First-principles data

According to PET-OMAD-S (machine-learned potential), BaCaLa2Cu [P4/mmm] has a bulk elastic modulus of 23 GPa.
At the HSE06 level, ordered MgS0.5Te0.5 [R3m, No. 160] shows a calculated Eg (direct) of 2.322 eV.